1. orthorhombic Nb1 Si4 Ti1 in F222, #22: PET-OMat-S (machine-learned potential) ΔHf -0.55 eV/atom
2. rhombohedral Hf1 N7 Ti4 V2 in R3m, #160: optB88-vdW (remark: doubtful: it includes the strain energy of another functional's geometry) ΔHf -1.80 eV/atom
3. monoclinic Mg1 O6 Si2 Zn1 in C2/c, #15: DFT-PBEsol ΔHf -2.59 eV/atom
4. orthorhombic ordered W0.25Mo0.75Te2 in Pmm2, #25: DFT (LDA) (remark: doubtful: it includes the strain energy of another functional's geometry) ΔHf -0.17 eV/atom